Relaxed structures from a DFT study of an ordered monolayer of the thiol C12H26S (R-SH → RS* + ½ H2, R = dodecyl) on bare Co(0001)

They can include metastable forms, forms that only their symmetry keeps from distorting, and reference structures, such as a clean host or a free molecule. Many lattices were held, and may come from another functional. Learned potentials proposed many of the starting structures, and made any amorphous part.

A slab (24 C, 28 Co, 50 H and 2 S atoms, net moment 45 μB), relaxed in rev-vdW-DF2 with the first 14 atoms held:
104
Lattice="-8.6217 -2.1333 0 0 -4.2666 0 0 0 42" pbc="T T F"
Co -6.158 -4.978 1
Co -3.695 -4.978 1
Co -7.39 -2.844 1
Co -4.927 -2.844 1
Co -2.463 -2.844 1
Co 0 -2.844 1
Co -1.232 -0.711 1
Co -7.39 -5.689 3.001
Co -6.158 -3.556 3.001
Co -3.695 -3.555 3.001
Co -1.232 -3.555 3.001
Co -4.927 -1.422 3.001
Co -2.463 -1.422 3.001
Co 0 -1.422 3.001
Co -8.616 -4.977 5.048
Co -6.146 -4.98 5.011
Co -3.684 -4.973 5.046
Co -7.393 -2.84 5.018
Co -4.917 -2.839 5.027
Co -1.226 -0.712 5.026
Co -2.453 -2.839 5.056
Co -6.15 -3.565 6.929
Co -7.324 -5.711 6.974
Co -8.603 -3.561 6.987
Co -3.722 -3.558 6.993
Co -1.234 -3.561 7.001
Co -4.925 -1.439 6.974
Co -2.459 -1.365 7.011
S -8.611 -5.022 8.702
S -3.705 -2.01 8.766
H -5.098 -4.442 9.618
H -1.053 -1.051 9.827
C -4.606 -5.3 10.101
C -0.5 -1.924 10.203
H -5.381 -1.717 10.487
H -7.312 -2.947 10.562
H -2.868 -4.202 10.704
H -1.205 -2.589 10.731
C -7.971 -3.65 11.106
C -3.618 -4.869 11.171
H -7.358 -4.531 11.373
H -3.069 -1.485 11.547
H -4.809 -3.25 11.99
H -0.514 -4.244 12.082
C -4.277 -4.149 12.35
C -8.538 -2.996 12.37
H -5.053 -4.803 12.794
H -0.633 -1.564 12.841
H -2.498 -3.095 12.996
H -6.787 -1.867 12.971
C -3.27 -3.758 13.434
C -7.504 -2.585 13.416
H -6.906 -3.466 13.715
H -2.729 -4.662 13.773
H -0.116 -3.206 14.347
H -4.437 -2.155 14.306
C -3.905 -3.066 14.639
C -8.156 -6.23 14.65
H -4.685 -3.728 15.066
H -0.276 -0.545 15.061
H -6.423 -5.136 15.348
H -2.131 -2.029 15.323
C -2.906 -2.703 15.738
C -7.172 -5.844 15.753
H -2.369 -3.615 16.062
H -6.602 -2.472 16.067
H -4.089 -1.122 16.627
H -8.405 -4.314 16.66
C -3.56 -2.039 16.95
C -7.852 -5.22 16.971
H -4.347 -2.712 17.348
H -8.619 -5.921 17.357
H -6.11 -4.17 17.714
H -1.798 -1.015 17.684
C -6.884 -4.866 18.098
C -2.582 -1.696 18.072
H -6.338 -5.776 18.414
H -2.051 -2.613 18.391
H -3.784 -4.398 18.964
H -8.105 -3.322 18.997
C -7.571 -4.239 19.31
C -3.261 -1.054 19.282
H -8.354 -4.93 19.68
H -4.052 -1.734 19.654
H -1.516 -4.303 20.064
H -5.835 -3.207 20.091
C -2.303 -0.726 20.428
C -6.616 -3.905 20.455
H -1.775 -1.647 20.74
H -6.078 -4.821 20.764
H -3.531 -3.453 21.314
H -7.852 -2.378 21.35
C -3.006 -4.371 21.635
C -7.316 -3.292 21.668
H -3.796 -5.062 21.986
H -8.097 -3.991 22.022
H -1.269 -3.35 22.475
H -5.586 -2.252 22.499
C -2.062 -4.048 22.792
C -6.37 -2.959 22.82
H -5.864 -3.863 23.195
H -1.569 -0.692 23.17
H -2.601 -3.583 23.633
H -6.908 -2.5 23.665

A slab (24 C, 28 Co, 50 H and 2 S atoms, net moment 45.1 μB), relaxed in rev-vdW-DF2 with the first 14 atoms held:
104
Lattice="-8.6217 -2.1333 0 0 -4.2666 0 0 0 42" pbc="T T F"
Co -6.158 -4.978 1
Co -3.695 -4.978 1
Co -7.39 -2.844 1
Co -4.927 -2.844 1
Co -2.463 -2.844 1
Co 0 -2.844 1
Co -1.232 -0.711 1
Co -7.39 -5.689 3.001
Co -6.158 -3.556 3.001
Co -3.695 -3.555 3.001
Co -1.232 -3.555 3.001
Co -4.927 -1.422 3.001
Co -2.463 -1.422 3.001
Co 0 -1.422 3.001
Co -6.153 -4.986 5.037
Co -3.707 -4.973 5.031
Co -7.39 -2.85 5.042
Co -2.464 -2.858 5.009
Co -0.002 -2.842 5.025
Co -1.219 -0.713 5.034
Co -4.911 -2.838 5.052
Co -2.461 -1.433 6.914
Co -7.385 -5.651 6.965
Co -6.139 -3.555 6.961
Co -3.683 -3.584 7.015
Co -1.247 -3.549 6.976
Co -4.945 -1.43 7.031
Co -0.002 -1.423 7.013
S -0.165 -4.305 8.743
S -4.372 -2.576 8.868
H -6.199 -4.146 9.456
H -2.149 -1.036 9.734
C -5.628 -3.374 10.005
C -1.368 -0.368 10.132
H -6.325 -2.564 10.28
H -1.833 -3.663 10.369
H -4.312 -4.829 10.898
H -0.141 -1.909 11.007
C -4.921 -3.964 11.22
C -0.647 -0.976 11.322
H -4.214 -3.217 11.63
H -8.47 -2.423 11.665
H -6.627 -5.118 11.913
H -2.402 -1.952 12.124
C -5.899 -4.389 12.323
C -1.608 -1.265 12.477
H -6.496 -3.512 12.64
H -2.125 -4.597 12.77
H -4.637 -1.627 13.24
H -0.377 -2.791 13.392
C -5.206 -4.995 13.546
C -0.915 -1.871 13.694
H -4.452 -4.278 13.929
H -0.135 -1.173 14.058
H -6.927 -1.81 14.294
H -2.653 -2.896 14.468
C -6.169 -5.363 14.676
C -1.877 -2.194 14.834
H -6.733 -4.462 14.984
H -2.419 -1.276 15.131
H -4.92 -2.609 15.598
H -0.637 -3.71 15.756
C -5.481 -1.703 15.9
C -1.19 -2.798 16.056
H -4.72 -5.259 16.28
H -0.423 -2.091 16.431
H -7.204 -2.774 16.655
H -2.92 -3.85 16.815
C -6.445 -2.059 17.033
C -2.156 -3.14 17.188
H -7.007 -5.421 17.333
H -2.712 -2.23 17.485
H -5.196 -3.566 17.963
H -0.911 -0.381 18.117
C -5.758 -2.659 18.26
C -1.469 -3.739 18.414
H -4.999 -1.945 18.637
H -0.707 -3.027 18.789
H -7.482 -3.727 19.013
H -3.197 -4.797 19.171
C -6.726 -3.009 19.39
C -2.436 -4.083 19.546
H -7.292 -2.103 19.681
H -2.997 -3.174 19.837
H -5.482 -4.508 20.34
H -1.19 -1.317 20.482
C -6.045 -3.599 20.626
C -1.75 -4.674 20.775
H -5.288 -2.882 21.002
H -0.988 -3.959 21.146
H -7.772 -4.658 21.371
H -3.468 -1.469 21.537
C -7.024 -3.936 21.75
C -2.716 -0.748 21.909
H -7.593 -3.028 22.021
H -3.281 -4.108 22.191
H -5.79 -5.429 22.763
H -1.462 -2.242 22.892
C -6.348 -4.507 22.996
C -2.019 -1.323 23.142
H -5.631 -3.786 23.424
H -1.298 -0.603 23.562
H -7.085 -4.748 23.779
H -2.742 -1.573 23.935

A slab (24 C, 28 Co, 50 H and 2 S atoms, net moment 45 μB), relaxed in rev-vdW-DF2 with the first 14 atoms held:
104
Lattice="-8.6217 -2.1333 0 0 -4.2666 0 0 0 42" pbc="T T F"
Co -6.158 -4.978 1
Co -3.695 -4.978 1
Co -7.39 -2.844 1
Co -4.927 -2.844 1
Co -2.463 -2.844 1
Co 0 -2.844 1
Co -1.232 -0.711 1
Co -7.39 -5.689 3.001
Co -6.158 -3.556 3.001
Co -3.695 -3.555 3.001
Co -1.232 -3.555 3.001
Co -4.927 -1.422 3.001
Co -2.463 -1.422 3.001
Co 0 -1.422 3.001
Co -8.611 -4.967 5.035
Co -6.154 -4.98 5.025
Co -3.679 -4.972 5.029
Co -4.919 -2.856 5.023
Co -2.47 -2.834 5.048
Co -1.226 -0.719 5.02
Co -7.387 -2.848 5.054
Co -1.236 -3.558 6.936
Co -4.916 -1.401 6.928
Co -7.389 -5.675 6.976
Co -6.125 -3.575 6.981
Co -3.686 -3.559 7.012
Co -2.448 -1.417 7.022
Co -0.017 -1.424 7.018
S -7.318 -3.04 8.727
S -3.387 -2.324 8.839
H -1.353 -3.535 9.464
H -7.805 -5.018 10.016
C -2.015 -2.825 9.993
H -1.45 -1.897 10.17
C -7.41 -4.031 10.301
H -5.394 -4.785 10.506
H -8.164 -3.502 10.906
H -3.007 -4.391 11.107
C -6.11 -4.166 11.077
H -5.637 -3.176 11.216
C -2.527 -3.414 11.299
H -3.313 -2.757 11.719
H -0.581 -4.173 11.867
H -6.9 -5.791 12.276
C -1.385 -3.556 12.311
C -6.431 -4.801 12.439
H -0.931 -2.561 12.48
H -7.204 -4.187 12.943
H -4.476 -1.335 12.923
C -5.248 -4.96 13.39
H -4.77 -3.974 13.547
H -2.237 -0.884 13.506
C -1.787 -4.151 13.658
H -2.582 -3.528 14.111
H -8.447 -2.763 14.186
C -0.617 -4.262 14.634
H -6.122 -2.274 14.587
C -5.659 -5.547 14.743
H -0.158 -3.263 14.769
H -6.453 -4.913 15.185
H -3.715 -2.046 15.306
C -4.508 -1.407 15.741
H -4.045 -4.679 15.889
H -1.472 -1.559 15.862
C -1.01 -0.562 15.996
H -1.799 -4.191 16.441
H -7.678 -3.45 16.535
H -5.38 -2.974 16.959
C -8.466 -2.807 16.975
H -8.001 -6.078 17.108
C -4.924 -1.974 17.099
H -5.722 -5.605 17.531
H -2.974 -2.719 17.669
C -3.769 -2.076 18.095
H -0.714 -2.227 18.208
H -3.31 -1.076 18.223
C -0.248 -1.231 18.34
H -1.035 -0.586 18.778
H -6.918 -4.118 18.876
H -4.627 -3.626 19.34
C -7.703 -3.473 19.317
H -7.237 -2.476 19.439
C -4.181 -2.62 19.463
H -4.987 -1.983 19.878
H -2.234 -3.348 20.065
C -3.033 -2.695 20.469
H -8.553 -5.019 20.578
H -2.575 -1.693 20.578
C -8.088 -4.02 20.692
H -0.246 -1.241 21.14
H -6.125 -4.762 21.18
C -6.895 -4.114 21.64
H -3.917 -4.209 21.733
H -6.43 -3.116 21.728
C -3.455 -3.211 21.846
H -4.249 -2.555 22.252
H -1.503 -3.955 22.475
C -2.303 -3.29 22.844
H -7.681 -5.649 22.98
C -7.24 -4.64 23.031
H -1.853 -2.299 23.014
H -7.968 -3.986 23.538
H -6.344 -4.699 23.67
H -2.637 -3.679 23.819

A slab (12 C, 16 Co, 25 H and 1 S atoms, net moment 26.2 μB), relaxed in rev-vdW-DF2 with the first 8 atoms held:
54
Lattice="2.4633 4.2666 0 -4.9267 0 0 0 0 42" pbc="T T F"
Co -2.463 1.422 1
Co 0 1.422 1
Co -1.232 3.555 1
Co 1.232 3.555 1
Co -3.695 0.711 3.001
Co -1.232 0.711 3.001
Co -2.463 2.844 3.001
Co 0 2.844 3.001
Co -2.46 1.42 5.029
Co -0.007 1.421 5.022
Co -1.231 3.545 5.028
Co 1.233 3.554 5.043
Co -3.698 0.704 6.935
Co -1.238 0.746 7.005
Co -2.443 2.821 6.998
Co -0.008 2.827 6.993
S 1.204 3.592 8.697
H -0.851 3.31 9.965
H 0.348 1.134 10.191
C 0.211 3.278 10.257
C 0.598 1.952 10.892
H 0.435 4.129 10.921
H -3.232 1.919 11.036
H -1.199 1.776 12.094
C -0.102 1.734 12.239
H -2.45 3.838 12.246
C -4.655 0.415 12.914
H 0.141 2.571 12.922
H -3.555 0.37 13.042
H -1.5 0.275 14.152
C -0.4 0.222 14.275
H -2.772 2.326 14.311
H -0.134 1.067 14.938
C -2.498 3.176 14.965
H -1.398 3.119 15.085
H 0.663 3.063 16.214
C -3.164 3.004 16.331
H -3.082 0.841 16.391
C -2.802 1.697 17.035
H 2.038 3.856 16.983
H -1.702 1.638 17.152
H 0.362 1.6 18.288
C -3.464 1.544 18.405
H -0.917 3.649 18.497
H -3.188 2.406 19.042
C -3.098 0.249 19.127
H -1.998 0.191 19.24
H 0.073 0.157 20.384
C -3.755 0.113 20.501
H -1.178 2.206 20.639
H -3.484 0.987 21.122
C -0.905 3.095 21.23
H 0.182 3.052 21.407
H -1.406 3.015 22.208

A slab (12 C, 16 Co, 25 H and 1 S atoms, net moment 26 μB), relaxed in rev-vdW-DF2 with the first 8 atoms held:
54
Lattice="-4.9267 0 0 0 -4.2666 0 0 0 42" pbc="T T F"
Co -2.463 -2.844 1
Co 0 -2.844 1
Co -3.695 -0.711 1
Co -1.232 -0.711 1
Co -3.695 -3.555 3.001
Co -1.232 -3.555 3.001
Co -2.463 -1.422 3.001
Co 0 -1.422 3.001
Co -2.465 -2.845 5.025
Co -0.001 -2.845 5.049
Co -3.699 -0.704 5.025
Co -1.225 -0.705 5.026
Co -2.463 -1.406 6.936
Co -3.668 -3.563 7.001
Co -1.272 -3.565 7.001
Co -4.922 -1.417 6.983
S -0.052 -2.845 8.69
H -0.853 -0.957 9.987
H -3.312 -0.733 10.086
C -0.229 -1.828 10.245
C -3.801 -1.421 10.8
H -3.155 -2.315 10.882
H -0.78 -2.473 10.951
H -4.599 -4.136 12.088
H -2.1 -3.89 12.151
C -3.945 -0.757 12.174
C -2.618 -0.348 12.81
H -4.471 -1.451 12.859
H -1.954 -1.231 12.871
H -3.462 -3.131 14.141
C -2.793 -4.011 14.203
H -0.956 -2.866 14.244
H -3.321 -0.476 14.847
C -1.486 -3.605 14.878
H -0.816 -0.217 14.943
H -2.354 -2.135 16.208
C -1.692 -3.019 16.275
H -4.774 -1.888 16.36
H -2.236 -3.755 16.9
C -0.395 -2.627 16.98
H -4.66 -3.512 17.05
H -1.282 -1.163 18.303
C -0.623 -2.049 18.376
H -3.712 -0.912 18.503
H -1.179 -2.787 18.987
C -4.264 -1.662 19.104
H -3.598 -2.544 19.17
H -0.257 -0.23 20.433
C -4.51 -1.104 20.506
H -2.673 -4.207 20.666
H -0.129 -1.858 21.104
C -3.23 -0.704 21.234
H -2.561 -1.57 21.366
H -3.443 -0.288 22.232

A slab (12 C, 16 Co, 25 H and 1 S atoms, net moment 26.2 μB), relaxed in rev-vdW-DF2 with the first 8 atoms held:
54
Lattice="2.4633 4.2666 0 -4.9267 0 0 0 0 42" pbc="T T F"
Co -2.463 1.422 1
Co 0 1.422 1
Co -1.232 3.555 1
Co 1.232 3.555 1
Co -3.695 0.711 3.001
Co -1.232 0.711 3.001
Co -2.463 2.844 3.001
Co 0 2.844 3.001
Co -2.461 1.423 5.023
Co -0.002 1.415 5.026
Co -1.241 3.557 5.03
Co 1.239 3.561 5.041
Co -0.001 2.845 6.933
Co -3.675 0.726 6.966
Co -1.238 0.729 7.001
Co -2.467 2.822 7.008
S 2.339 4.188 8.72
H 0.246 3.758 9.873
H -3.365 1.677 10.214
C 1.291 3.808 10.219
H -1.057 0.419 10.877
C -3.192 2.526 10.9
H -2.101 2.562 11.086
H -0.097 2.337 12.048
H -3.821 0.144 12.233
C 0.996 2.304 12.224
C -3.565 0.987 12.903
H 1.214 3.143 12.913
H -2.466 0.94 13.039
H -0.419 0.851 14.129
C -4.247 0.796 14.257
H -1.695 2.901 14.287
H 0.945 1.641 14.922
C -1.421 3.749 14.944
H -0.321 3.691 15.065
H 1.738 3.632 16.189
C -2.088 3.574 16.308
H -2.003 1.412 16.36
H -4.277 0.159 16.961
C -1.723 2.267 17.006
H -0.623 2.209 17.12
H -3.484 2.163 18.261
C -2.383 2.111 18.376
H 0.17 4.215 18.464
H -2.108 2.973 19.013
C -2.013 0.815 19.094
H -0.912 0.76 19.204
H -3.766 0.72 20.353
C -2.666 0.678 20.47
H -0.086 2.771 20.607
H -2.395 1.552 21.089
C 0.187 3.661 21.197
H 1.276 3.619 21.37
H -0.31 3.581 22.177

A slab (12 C, 20 Co, 25 H and 1 S atoms, net moment 32.3 μB), relaxed in rev-vdW-DF2 with the first 10 atoms held:
58
Lattice="-6.1583 -2.1333 0 0 -4.2666 0 0 0 42" pbc="T T F"
Co -3.695 -4.978 1
Co -4.927 -2.844 1
Co -2.463 -2.844 1
Co 0 -2.844 1
Co -1.232 -0.711 1
Co -4.927 -5.689 3.001
Co -3.695 -3.555 3.001
Co -1.232 -3.555 3.001
Co -2.463 -1.422 3.001
Co 0 -1.422 3.001
Co -6.153 -4.976 5.031
Co -4.921 -2.835 5.027
Co -2.467 -2.837 5.025
Co -1.234 -0.709 5.029
Co -3.693 -4.978 5.059
Co -1.229 -3.549 6.95
Co -0.005 -1.414 6.949
Co -4.981 -5.701 7.017
Co -3.697 -3.549 6.984
Co -2.406 -1.435 7.016
S -3.648 -5.002 8.682
H -1.565 -2.975 9.654
C -3.349 -4.035 10.247
H -3.989 -3.138 10.182
H -1.259 -4.58 10.341
C -1.888 -3.676 10.45
H -3.718 -4.686 11.056
H -6.09 -3.99 11.394
C -1.679 -3.055 11.834
H -5.725 -5.635 11.935
H -2.341 -2.172 11.948
C -0.238 -2.638 12.116
H -2.004 -3.775 12.61
H -4.528 -2.945 13.204
C -0.05 -2.135 13.547
H -4.072 -4.6 13.629
H -0.763 -1.308 13.741
C -4.793 -3.792 13.866
H -0.329 -2.942 14.253
H -2.992 -1.976 15.022
C -4.616 -3.377 15.326
H -2.467 -3.627 15.376
H -5.363 -2.598 15.579
C -3.216 -2.859 15.654
H -4.849 -4.24 15.981
H -1.434 -1.064 16.849
C -3.039 -2.491 17.126
H -0.887 -2.712 17.173
H -3.797 -1.733 17.408
C -1.647 -1.96 17.465
H -3.254 -3.379 17.752
H -6.01 -2.309 18.682
C -1.473 -1.613 18.944
H -5.462 -3.962 19.034
H -2.236 -0.865 19.232
C -0.079 -1.08 19.271
H -1.682 -2.51 19.555
H -6.137 -2.955 20.336

A slab (12 C, 20 Co, 25 H and 1 S atoms, net moment 32.3 μB), relaxed in rev-vdW-DF2 with the first 10 atoms held:
58
Lattice="-6.1583 -2.1333 0 0 -4.2666 0 0 0 42" pbc="T T F"
Co -3.695 -4.978 1
Co -4.927 -2.844 1
Co -2.463 -2.844 1
Co 0 -2.844 1
Co -1.232 -0.711 1
Co -4.927 -5.689 3.001
Co -3.695 -3.555 3.001
Co -1.232 -3.555 3.001
Co -2.463 -1.422 3.001
Co 0 -1.422 3.001
Co -3.693 -4.97 5.03
Co -4.923 -2.845 5.022
Co -0.01 -2.847 5.031
Co -1.239 -0.704 5.041
Co -2.458 -2.837 5.065
Co -4.941 -5.681 6.948
Co -6.132 -3.555 6.947
Co -3.725 -3.55 6.993
Co -1.186 -3.589 7.031
Co -2.485 -1.394 7.008
S -2.447 -2.896 8.705
H -5.307 -3.732 9.556
H -3.108 -4.715 10.131
C -3.256 -3.626 10.219
H -4.847 -2.156 10.215
C -4.72 -3.247 10.363
H -2.66 -3.25 11.067
H -1.188 -1.602 11.148
C -5.268 -3.65 11.733
H -0.678 -4.3 11.776
H -5.156 -4.743 11.873
C -0.57 -1.125 11.934
H -4.656 -3.183 12.53
H -3.197 -1.585 12.84
C -1.087 -1.497 13.323
H -2.654 -4.275 13.417
H -0.973 -2.588 13.479
C -2.536 -1.097 13.583
H -0.441 -1.023 14.088
H -5.124 -5.844 14.579
C -3.002 -1.445 14.996
H -4.588 -4.241 15.089
H -2.87 -2.531 15.172
C -4.45 -5.322 15.287
H -2.339 -0.944 15.728
H -0.844 -3.669 16.364
C -4.874 -5.632 16.722
H -0.316 -2.044 16.812
H -4.726 -2.445 16.924
C -0.16 -3.117 17.039
H -4.197 -5.104 17.422
H -2.694 -3.569 18.147
C -0.548 -3.391 18.492
H -2.176 -1.944 18.637
H -0.378 -0.194 18.717
C -1.997 -3.02 18.802
H -6.025 -4.964 19.16
H -2.265 -3.249 19.845

A slab (12 C, 20 Co, 25 H and 1 S atoms, net moment 32.3 μB), relaxed in rev-vdW-DF2 with the first 10 atoms held:
58
Lattice="-6.1583 -2.1333 0 0 -4.2666 0 0 0 42" pbc="T T F"
Co -3.695 -4.978 1
Co -4.927 -2.844 1
Co -2.463 -2.844 1
Co 0 -2.844 1
Co -1.232 -0.711 1
Co -4.927 -5.689 3.001
Co -3.695 -3.555 3.001
Co -1.232 -3.555 3.001
Co -2.463 -1.422 3.001
Co 0 -1.422 3.001
Co -3.696 -4.969 5.035
Co -2.471 -2.843 5.015
Co 0 -2.833 5.045
Co -1.224 -0.709 5.018
Co -4.93 -2.841 5.059
Co -1.257 -3.553 6.947
Co -2.448 -1.425 6.944
Co -4.919 -5.698 6.987
Co -3.665 -3.552 7.006
Co -0.043 -1.403 7.028
S -4.929 -4.094 8.718
H -2.848 -2.051 9.716
H -5.272 -2.213 10.195
C -4.639 -3.113 10.279
H -2.55 -3.664 10.377
C -3.177 -2.761 10.501
H -5.028 -3.756 11.086
H -1.216 -0.965 11.449
C -2.965 -2.163 11.893
H -0.852 -2.613 11.971
H -3.626 -1.283 12.025
C -1.52 -1.75 12.167
H -3.282 -2.895 12.66
H -5.806 -2.062 13.26
C -1.317 -1.266 13.603
H -5.336 -3.72 13.657
H -2.034 -4.715 13.819
C -6.06 -2.919 13.913
H -1.581 -2.088 14.298
H -4.251 -5.382 15.072
H -3.721 -2.767 15.416
C -5.87 -2.521 15.376
H -0.46 -3.882 15.644
C -4.471 -2.002 15.7
H -6.095 -3.393 16.021
H -2.689 -4.477 16.895
H -2.138 -1.858 17.22
C -4.29 -1.641 17.174
H -5.051 -5.154 17.46
C -2.9 -1.107 17.511
H -4.502 -2.533 17.795
H -1.108 -3.585 18.724
C -2.726 -5.026 18.99
H -0.556 -0.969 19.079
C -1.333 -4.489 19.314
H -3.491 -4.28 19.278
H -2.932 -1.657 19.602
H -1.233 -4.227 20.379
